Simulation summary

Mo₃Nb (Fm3̄m)
functional: RPBE
remark: doubtful: it includes the strain energy of another functional's geometry
energy of mixing from Mo and Nb in the Im-3m structure: -82.38 meV/atom